Relaxed structures from a DFT study of CO2 adsorbed on Si-terminated Mo3Si(110) precovered with 17.0 O per nm²

They can include metastable forms and reference structures, such as a clean host or a free molecule. Learned potentials proposed many of the starting structures, and made any amorphous part.

A slab (CMo48O25Si24), relaxed in rev-vdW-DF2 with the first 32 atoms held:
98
Lattice="11.9807 0 0 -3.9936 11.2955 0 0 0 25" pbc="T T F"
Si 5.99 0 6
Si 9.984 1.412 6
Si 1.997 2.824 6
Si 5.99 4.236 6
Si -1.997 5.648 6
Si 1.997 7.06 6
Si 5.99 8.472 6
Si -1.997 9.884 6
Mo 0.499 0.706 6.865
Mo 3.494 0.706 6.865
Mo -0.499 3.53 6.865
Mo 8.486 3.53 6.865
Mo 4.493 6.354 6.865
Mo 7.488 6.354 6.865
Mo 0.499 9.178 6.865
Mo 3.494 9.178 6.865
Mo 7.987 0.706 7.729
Mo 5.99 2.118 7.729
Mo 3.994 3.53 7.729
Mo 1.997 4.942 7.729
Mo 0 6.354 7.729
Mo -1.997 7.766 7.729
Mo 7.987 9.178 7.729
Mo 5.99 10.589 7.729
Mo 1.498 2.118 8.594
Mo 10.483 2.118 8.594
Mo 6.489 4.942 8.594
Mo 9.485 4.942 8.594
Mo 2.496 7.766 8.594
Mo 5.491 7.766 8.594
Mo -1.498 10.589 8.594
Mo 1.498 10.589 8.594
Si 7.975 2.772 9.399
Si 0.008 4.191 9.423
Si 0.019 8.424 9.364
Si 0.015 -0.001 9.469
Si 3.988 1.455 9.461
Si 3.996 5.696 9.481
Si 7.983 7.11 9.462
Si 4.003 9.868 9.451
Mo 5.453 3.515 10.307
Mo 1.439 6.283 10.325
Mo -1.475 6.407 10.347
Mo 9.471 0.687 10.415
Mo 6.526 0.765 10.369
Mo 2.525 3.549 10.364
Mo -2.511 9.128 10.412
Mo 6.507 9.226 10.418
Mo 0.014 10.605 10.916
Mo 9.95 3.532 10.97
Mo 7.944 4.898 10.981
Mo 1.952 9.182 11.202
Mo 2.036 0.758 11.344
Mo 0.022 2.047 11.329
Mo 6.012 6.372 11.297
Mo 3.955 7.786 11.372
Mo 7.445 2.395 12.049
Mo 0.296 4.765 12.022
O -1.12 9.222 12.006
Mo 4.72 1.968 12.107
Mo 3.573 5.023 12.131
Mo 8.531 7.45 12.114
Mo 4.253 10.598 12.109
Mo 7.581 10.69 12.155
Mo -0.918 7.185 12.62
O 10.548 4.001 12.841
O 0.904 8.153 12.781
Si 1.635 6.678 12.936
O 11.155 1.2 13.139
O 2.908 1.586 13.12
Si 2.327 3.102 13.088
O 5.282 5.511 13.092
O 4.614 8.794 13.117
Si 6.244 8.774 13.066
O 2.446 9.992 13.062
O -2.592 11.001 13.122
Si 9.532 1.358 13.169
O 0.713 3.056 13.153
O 3.219 6.834 13.198
Si 6.639 4.632 13.282
O 6.834 7.277 13.262
Si 1 10.792 13.305
O 6.056 3.102 13.37
O 9.536 6.099 13.409
Si -1.619 9.779 13.554
Si 9.149 4.444 13.676
O 8.705 0.126 13.849
O 5.418 0.969 13.751
O 0.411 5.936 13.824
O 8.842 2.704 13.886
O -2.319 8.387 13.95
O 7.046 9.898 13.914
O 3.091 4.214 13.966
O -0.213 10.179 14.285
O 7.711 4.837 14.495
O 10.182 4.492 15.435
C -1.437 5.492 15.968
O -1.083 6.426 16.541

A slab (CMo48O25Si24), relaxed in rev-vdW-DF2 with the first 32 atoms held:
98
Lattice="11.9807 0 0 -3.9936 11.2955 0 0 0 25" pbc="T T F"
Si 5.99 0 6
Si 9.984 1.412 6
Si 1.997 2.824 6
Si 5.99 4.236 6
Si -1.997 5.648 6
Si 1.997 7.06 6
Si 5.99 8.472 6
Si -1.997 9.884 6
Mo 0.499 0.706 6.865
Mo 3.494 0.706 6.865
Mo -0.499 3.53 6.865
Mo 8.486 3.53 6.865
Mo 4.493 6.354 6.865
Mo 7.488 6.354 6.865
Mo 0.499 9.178 6.865
Mo 3.494 9.178 6.865
Mo 7.987 0.706 7.729
Mo 5.99 2.118 7.729
Mo 3.994 3.53 7.729
Mo 1.997 4.942 7.729
Mo 0 6.354 7.729
Mo -1.997 7.766 7.729
Mo 7.987 9.178 7.729
Mo 5.99 10.589 7.729
Mo 1.498 2.118 8.594
Mo 10.483 2.118 8.594
Mo 6.489 4.942 8.594
Mo 9.485 4.942 8.594
Mo 2.496 7.766 8.594
Mo 5.491 7.766 8.594
Mo -1.498 10.589 8.594
Mo 1.498 10.589 8.594
Si 3.967 1.454 9.45
Si 7.979 2.763 9.429
Si 0 4.185 9.437
Si 3.955 5.686 9.438
Si 0.003 8.427 9.373
Si 8.003 7.126 9.455
Si 4.025 9.863 9.456
Si -3.971 11.292 9.497
Mo 6.535 0.747 10.341
Mo 5.461 3.495 10.276
Mo 1.429 6.292 10.319
Mo 9.481 0.682 10.442
Mo 2.522 3.572 10.374
Mo -1.478 6.402 10.361
Mo -2.528 9.108 10.482
Mo 6.524 9.23 10.454
Mo 0.022 10.616 10.916
Mo 9.93 3.531 10.997
Mo 7.954 4.904 10.964
Mo 5.964 6.334 11.036
Mo 1.977 9.173 11.188
Mo 4 7.789 11.327
Mo 2.055 0.783 11.399
Mo 0.036 2.06 11.36
Mo 4.69 2.022 12.028
Mo 0.282 4.788 12.032
Mo 7.296 2.284 12.127
Mo 3.61 5.095 12.112
O -1.121 9.261 12.054
Mo 4.332 10.552 12.135
Mo 8.371 7.316 12.184
Mo 7.615 10.703 12.197
Mo -0.972 7.24 12.673
O 0.883 8.178 12.752
O 10.54 4.013 12.862
Si 1.615 6.712 12.925
O 5.373 5.796 13.007
O 11.176 1.235 13.144
Si 2.361 3.162 13.101
O 4.789 8.716 13.092
O 2.548 9.914 13.059
Si 9.537 1.337 13.177
O 2.964 1.648 13.175
O 0.744 3.1 13.181
Si 6.621 4.753 13.205
O 3.196 6.885 13.18
Si 1.212 10.895 13.195
O -2.523 10.996 13.188
O 5.877 3.294 13.306
Si 6.414 8.689 13.252
O 5.859 1.054 13.498
O 9.537 6.119 13.482
Si -1.434 9.869 13.65
Si 9.136 4.434 13.701
O 0.383 5.988 13.817
O 7.234 7.41 13.808
O 8.79 0.065 13.88
O 8.826 2.675 13.877
O 3.14 4.291 13.948
O 7.074 10.007 13.943
O -1.857 8.45 14.246
O -0.008 10.455 14.227
O 7.676 4.791 14.459
O 10.125 4.458 15.456
C -1.503 5.445 16.02
O -1.149 6.356 16.628

A slab (CMo48O25Si24), relaxed in rev-vdW-DF2 with the first 32 atoms held:
98
Lattice="11.9807 0 0 -3.9936 11.2955 0 0 0 25" pbc="T T F"
Si 5.99 0 6
Si 9.984 1.412 6
Si 1.997 2.824 6
Si 5.99 4.236 6
Si -1.997 5.648 6
Si 1.997 7.06 6
Si 5.99 8.472 6
Si -1.997 9.884 6
Mo 0.499 0.706 6.865
Mo 3.494 0.706 6.865
Mo -0.499 3.53 6.865
Mo 8.486 3.53 6.865
Mo 4.493 6.354 6.865
Mo 7.488 6.354 6.865
Mo 0.499 9.178 6.865
Mo 3.494 9.178 6.865
Mo 7.987 0.706 7.729
Mo 5.99 2.118 7.729
Mo 3.994 3.53 7.729
Mo 1.997 4.942 7.729
Mo 0 6.354 7.729
Mo -1.997 7.766 7.729
Mo 7.987 9.178 7.729
Mo 5.99 10.589 7.729
Mo 1.498 2.118 8.594
Mo 10.483 2.118 8.594
Mo 6.489 4.942 8.594
Mo 9.485 4.942 8.594
Mo 2.496 7.766 8.594
Mo 5.491 7.766 8.594
Mo -1.498 10.589 8.594
Mo 1.498 10.589 8.594
Si -0.027 4.278 9.444
Si 3.989 5.589 9.431
Si 7.99 7.013 9.434
Si -0.037 8.511 9.438
Si 7.992 11.25 9.372
Si 4.026 1.39 9.456
Si 8.011 2.82 9.496
Si 4.012 9.945 9.458
Mo 2.539 3.566 10.334
Mo 1.47 6.319 10.274
Mo -2.563 9.113 10.32
Mo 5.489 3.508 10.438
Mo -1.472 6.395 10.373
Mo 6.513 9.234 10.368
Mo 9.454 0.634 10.48
Mo 6.525 0.756 10.451
Mo 0.022 2.144 10.915
Mo 5.963 6.352 10.999
Mo 3.96 7.727 10.979
Mo 1.975 9.163 11.041
Mo 1.98 0.701 11.189
Mo 0.005 10.615 11.327
Mo 10.05 3.604 11.391
Mo 8.025 4.886 11.357
Mo 0.695 4.839 12.016
Mo 8.274 7.607 12.036
O 10.865 0.792 12.051
Mo 4.335 2.084 12.134
Mo 3.298 5.098 12.11
Mo -0.386 7.917 12.108
Mo 7.615 2.226 12.191
Mo 4.382 10.159 12.193
Mo 7.018 10.066 12.69
O -3.107 11.005 12.757
O 6.569 6.831 12.899
Si -2.37 9.541 12.92
O 1.373 8.631 13.008
O 4.792 0.25 13.09
O 2.552 1.444 13.058
O 7.185 4.056 13.137
Si -1.619 5.976 13.122
Si 1.212 2.419 13.2
O 9.455 2.536 13.174
Si 5.545 4.158 13.184
O -1.018 4.464 13.17
O 8.745 5.914 13.175
Si 2.595 7.574 13.242
O -0.789 9.71 13.172
Si 6.414 0.224 13.273
O 1.869 6.114 13.3
Si 5.033 7.302 13.434
O 1.866 3.875 13.487
O 5.558 8.956 13.488
Si 10.54 1.407 13.643
O 4.788 5.504 13.791
O 8.383 8.806 13.799
O 3.234 10.233 13.811
O 7.078 1.545 13.95
O 4.801 2.884 13.882
O -0.84 7.118 13.947
O -0.012 1.98 14.224
O 6.093 11.285 14.218
O 3.706 7.611 14.443
O 9.252 4.533 15.831
C 8.12 4.82 15.882
O 6.989 5.112 15.947

A slab (CMo48O25Si24), relaxed in rev-vdW-DF2 with the first 32 atoms held:
98
Lattice="11.9807 0 0 -3.9936 11.2955 0 0 0 25" pbc="T T F"
Si 5.99 0 6
Si 9.984 1.412 6
Si 1.997 2.824 6
Si 5.99 4.236 6
Si -1.997 5.648 6
Si 1.997 7.06 6
Si 5.99 8.472 6
Si -1.997 9.884 6
Mo 0.499 0.706 6.865
Mo 3.494 0.706 6.865
Mo -0.499 3.53 6.865
Mo 8.486 3.53 6.865
Mo 4.493 6.354 6.865
Mo 7.488 6.354 6.865
Mo 0.499 9.178 6.865
Mo 3.494 9.178 6.865
Mo 7.987 0.706 7.729
Mo 5.99 2.118 7.729
Mo 3.994 3.53 7.729
Mo 1.997 4.942 7.729
Mo 0 6.354 7.729
Mo -1.997 7.766 7.729
Mo 7.987 9.178 7.729
Mo 5.99 10.589 7.729
Mo 1.498 2.118 8.594
Mo 10.483 2.118 8.594
Mo 6.489 4.942 8.594
Mo 9.485 4.942 8.594
Mo 2.496 7.766 8.594
Mo 5.491 7.766 8.594
Mo -1.498 10.589 8.594
Mo 1.498 10.589 8.594
Si 3.983 5.596 9.407
Si 7.995 7.016 9.423
Si -3.974 11.247 9.363
Si 4.008 1.397 9.45
Si 8.005 2.825 9.47
Si -0.007 4.28 9.454
Si 0.003 8.521 9.481
Si 3.992 9.931 9.466
Mo 1.462 6.339 10.302
Mo -2.555 9.107 10.326
Mo 9.476 0.655 10.413
Mo 6.513 0.756 10.418
Mo 5.481 3.515 10.416
Mo 2.531 3.58 10.355
Mo -1.472 6.375 10.364
Mo 6.516 9.235 10.352
Mo 0.015 2.134 10.912
Mo 5.972 6.351 10.976
Mo 3.944 7.717 10.992
Mo 1.957 0.708 11.2
Mo 10.038 3.584 11.346
Mo 8.014 4.872 11.33
Mo 2.027 9.204 11.305
Mo -0.033 10.615 11.366
O 10.872 0.754 12.006
Mo 8.287 7.59 12.026
Mo 4.266 2.125 12.113
Mo 0.718 4.796 12.08
Mo 3.406 5.181 12.053
Mo -0.423 7.851 12.124
Mo 4.555 10.28 12.122
Mo 7.589 2.22 12.155
Mo 7.078 10.009 12.637
O -3.082 10.98 12.787
O 6.577 6.82 12.877
Si -2.35 9.507 12.94
O 4.629 0.322 13.115
Si 6.258 0.304 13.074
O 2.464 1.504 13.056
O 9.398 2.541 13.115
O 7.168 4.027 13.144
O -1.062 4.408 13.135
Si -1.646 5.92 13.117
O 8.72 5.876 13.139
O 1.277 8.363 13.093
Si 5.541 4.173 13.17
O -0.765 9.667 13.185
Si 1.026 2.319 13.29
Si 2.611 7.464 13.316
O 2.851 10.099 13.256
O 2.018 5.948 13.367
Si 5.053 7.308 13.425
O 5.572 8.942 13.432
Si 10.376 1.324 13.554
O 1.5 3.791 13.693
O 4.803 5.529 13.794
O 8.416 8.752 13.814
O 7.063 1.428 13.917
O 4.732 2.934 13.857
O 5.673 11.232 13.943
O -0.896 7.059 13.966
O -0.195 1.734 14.274
O 3.744 7.653 14.472
O 9.257 4.827 15.851
C 8.146 5.194 15.866
O 7.037 5.562 15.898

A slab (Mo48O23Si24), relaxed in rev-vdW-DF2 with the first 32 atoms held:
95
Lattice="11.9807 0 0 -3.9936 11.2955 0 0 0 25" pbc="T T F"
Si 5.99 0 6
Si 9.984 1.412 6
Si 1.997 2.824 6
Si 5.99 4.236 6
Si -1.997 5.648 6
Si 1.997 7.06 6
Si 5.99 8.472 6
Si -1.997 9.884 6
Mo 0.499 0.706 6.865
Mo 3.494 0.706 6.865
Mo -0.499 3.53 6.865
Mo 8.486 3.53 6.865
Mo 4.493 6.354 6.865
Mo 7.488 6.354 6.865
Mo 0.499 9.178 6.865
Mo 3.494 9.178 6.865
Mo 7.987 0.706 7.729
Mo 5.99 2.118 7.729
Mo 3.994 3.53 7.729
Mo 1.997 4.942 7.729
Mo 0 6.354 7.729
Mo -1.997 7.766 7.729
Mo 7.987 9.178 7.729
Mo 5.99 10.589 7.729
Mo 1.498 2.118 8.594
Mo 10.483 2.118 8.594
Mo 6.489 4.942 8.594
Mo 9.485 4.942 8.594
Mo 2.496 7.766 8.594
Mo 5.491 7.766 8.594
Mo -1.498 10.589 8.594
Mo 1.498 10.589 8.594
Si -0.027 4.277 9.445
Si 3.988 5.589 9.431
Si 7.989 7.012 9.434
Si -0.036 8.511 9.437
Si 7.992 11.25 9.372
Si 4.026 1.391 9.455
Si 8.011 2.82 9.497
Si 4.011 9.945 9.458
Mo 2.539 3.567 10.335
Mo 1.47 6.318 10.275
Mo -2.563 9.112 10.319
Mo 5.489 3.508 10.439
Mo -1.471 6.395 10.372
Mo 6.513 9.234 10.367
Mo 9.452 0.634 10.481
Mo 6.525 0.757 10.452
Mo 0.022 2.145 10.914
Mo 5.962 6.351 10.997
Mo 3.959 7.725 10.978
Mo 1.975 9.162 11.041
Mo 1.979 0.702 11.188
Mo 0.006 10.615 11.325
Mo 10.049 3.604 11.396
Mo 8.025 4.884 11.368
O 10.864 0.792 12.05
Mo 0.693 4.838 12.019
Mo 8.276 7.607 12.034
Mo 4.333 2.084 12.133
Mo 3.295 5.095 12.115
Mo -0.386 7.918 12.106
Mo 7.614 2.226 12.195
Mo 4.382 10.157 12.191
Mo 7.018 10.065 12.688
O -3.107 11.005 12.754
O 6.57 6.833 12.893
Si -2.371 9.542 12.919
O 1.373 8.63 13.008
O 4.79 0.249 13.089
O 2.551 1.444 13.057
O 7.187 4.054 13.144
Si -1.623 5.981 13.111
Si 1.211 2.418 13.199
O 9.456 2.534 13.179
Si 5.549 4.159 13.175
O -1.022 4.468 13.179
O 8.742 5.915 13.174
Si 2.594 7.573 13.241
O -0.789 9.711 13.17
Si 6.412 0.22 13.268
O 1.867 6.113 13.303
Si 5.033 7.3 13.43
O 1.864 3.874 13.491
O 5.558 8.954 13.485
Si 10.54 1.403 13.642
O 4.805 5.504 13.805
O 8.382 8.807 13.795
O 3.233 10.23 13.808
O 7.075 1.54 13.946
O 4.799 2.887 13.877
O -0.844 7.12 13.941
O -0.012 1.977 14.224
O 6.093 11.28 14.216
O 3.706 7.609 14.441
